When the (110) face of strontium hydride (SrH2) (Fm-3m, no. 225) (8.3 Å thick) is calculated with HSE06, the E_vac − E_VBM is 4.0 eV.

We ran BLYP on the (11-20) face of ordered Mg0.5Zn0.5O (R3m, no. 160) (8.1 Å thick) and found that its E_vac − E_VBM is 5.3 eV.